Simulation summary

RPBE+D4 run on Ge at the coincidence interface of Cu(111) with two sheets of graphene, one solute atom per 0.66 nm², matched at 12:13 surface cells, rotated by 16.1°, graphene strained by -1.5% and -1.5% (remark: the same calculation in r2SCAN missed its lab check; an idealized interface, with no sites tried inside the graphene; its dispersion energy is unsure; its electronic state is unsure) finished: Rice-Wang change in cleavage work per impurity atom (negative when embrittling), impurity left on the Cu side of the cleaved interface = -0.11 eV